Simulation summary

Within N12, BiRbFr₂H₅F [I4mm, No. 107] (remark: doubtful: the cell and its end members may not have kept one structure) is found to have an energy of mixing from Fr2RbBiF6 and Fr2RbBiH6 in the Fm-3m structure of -14.07 meV/atom.